Computed values

formula & symmetry & system & functional & remark & result \\
\hline
cubic diamond (carbon) & - & molybdenum substitutional, neutral charge state, spin magnetic moment 2 μ$_B$ & PBEsol (partly with r2SCAN force constants) + T-matrix and Boltzmann transport & the same calculation in r2SCAN missed its lab check; leaves out scattering by the defect's spin or reorientation; rough, as it's largely extrapolated to long waves; from a small supercell, whose images affect the defect strongly & lattice thermal conductivity (LTC) with 1 × 10^21 defects/cm^3 at room temperature 113 W m-1 K-1 \\
zinc-blende aluminum phosphide & F$\bar{4}$3m, cubic & antimony-on-aluminum substitution, 1×10²⁰ cm⁻³ of defects in the +2 charge state, neglecting phonon-carrier scattering & PBEsol (partly with r2SCAN force constants) + T-matrix and Boltzmann transport & the same calculation in r2SCAN missed its lab check on dopants that give free carriers; the defect's scattering is probably a little low & lattice thermal conductivity at room temperature with defect scattering from force-constant changes only 69.0 W m-1 K-1 \\